{"compound": "intermetallic Sc3ZrAl8", "space_group": "R3m", "method": "r²SCAN", "interband ε2 averaged over 800–2500 nm": 31}
{"compound": "Zr3PdPt2In2Ga", "space_group": "Amm2", "method": "r²SCAN", "interband ε2 averaged over 800–2500 nm": 24}
{"compound": "intermetallic Ca5CuAg4", "space_group": "P4/mmm", "method": "r²SCAN", "interband ε2 averaged over 800–2500 nm": 3.7}
{"compound": "Y4GaPS2", "space_group": "P2/m", "method": "r²SCAN", "interband ε2 averaged over 800–2500 nm": 20}
{"compound": "intermetallic Hf2Co3Ir", "space_group": "R-3m", "method": "r²SCAN", "interband ε2 averaged over 800–2500 nm": 46}
{"compound": "intermetallic HfCo2Ir", "space_group": "P4/mmm", "method": "r²SCAN", "interband ε2 averaged over 800–2500 nm": 31}
{"compound": "intermetallic CaAg2Al3", "space_group": "P6/mmm", "method": "r²SCAN", "interband ε2 averaged over 800–2500 nm": 24}
{"compound": "Zr3NiIrAuAl3", "space_group": "P-6", "method": "r²SCAN", "interband ε2 averaged over 800–2500 nm": 33}
{"compound": "intermetallic YRhAgAu", "space_group": "Pmmm", "method": "r²SCAN", "interband ε2 averaged over 800–2500 nm": 29}
{"compound": "lanthanum iridium germanide La5Ir2Ge", "space_group": "I4/mcm", "method": "r²SCAN", "interband ε2 averaged over 800–2500 nm": 42}
{"compound": "hafnium germanide Hf10Ge7", "space_group": "P-31m", "method": "r²SCAN", "interband ε2 averaged over 800–2500 nm": 31}
{"compound": "zirconium titanium nitride ZrTiN", "space_group": "C2/m", "method": "r²SCAN", "interband ε2 averaged over 800–2500 nm": 27}
{"compound": "titanium niobium aluminum carbide Ti3NbAl2C2", "space_group": "P3m1", "method": "r²SCAN", "interband ε2 averaged over 800–2500 nm": 29}
{"compound": "EuOI", "space_group": "P4/nmm", "method": "r2SCAN+rVV10", "interband ε2 averaged over 800–2500 nm": 2.8}
{"compound": "niobium nickel silicide Nb3NiSi3", "space_group": "C2/m", "method": "r²SCAN", "interband ε2 averaged over 800–2500 nm": 40}
{"compound": "neodymium ruthenium silicide NdRu2Si2", "space_group": "I4/mmm", "method": "r²SCAN", "interband ε2 averaged over 800–2500 nm": 20}